{"formula": "Sc2Rh5CuB2", "sg": "P4/mbm, tetragonal", "case": "Fe-for-Cu substitution (Fe_Cu), 1-in-4 replacement", "xc": "r²SCAN", "lattice constant a [Å]": 9.227, "lattice constant c [Å]": 3.049, "mean distance from the doped site to its 8 nearest neighbours [Å]": 2.578, "change in volume per atom [%]": 0.294}
{"formula": "Sc5O2", "sg": "P-1", "case": "neutral Sc vacancy (site 3 of 3), 28-atom cell, Sc-rich", "xc": "LDA", "remark": "doubtful: it includes the strain energy of another functional's geometry", "formation energy [eV]": 2.54}